DFT results

At the r2SCAN-D4//ωB97X-D3(BJ) level, the gas-phase dissociative ionization e⁻ + PdCl2(tmeda) → PdCl(tmeda) + Cl⁺ + 2 e⁻ (tmeda: tetramethylethylenediamine) (remark: not checked against measurements) shows a thermodynamic threshold energy at 0 K of 16.58 eV.